Calculated properties

## SiGe3N4O2 in P1
HSE06+BSE results
refractive index at 589 nm with excitons: 2.050

## rhombohedral LaGaIn2O6 in R-3, no. 148
G0W0+BSE results
refractive index at 589 nm with excitons: 2.035

## t-ZrO2, [100], [001] shear strain component = +1.5%
HSE06+BSE results
refractive index at 589 nm with excitons: 2.340
experiment: ZrO2 (tetragonal, P42/nmc): refractive index = 2.05 (film, visible region, approximate)

## CsMgAuS2 in Cmme
HSE06+BSE results
refractive index at 589 nm with excitons: 2.402

## monoclinic HfSnGe2O8 in Cm, no. 8
HSE06+BSE results
refractive index at 589 nm with excitons: 1.993

## tetragonal ordered Mg0.75Zn0.25O in P4/mmm, no. 123, uniaxial [100] strain of -3%
HSE06+BSE results
refractive index at 589 nm with excitons: 1.936

## triclinic ordered Cs0.5K0.5HO in P1, no. 1
HSE06+BSE results
refractive index at 589 nm with excitons: 1.754

## YGaO2S in P4mm, on the lattice of YAlO2S
HSE06+BSE results
refractive index at 589 nm with excitons: 2.269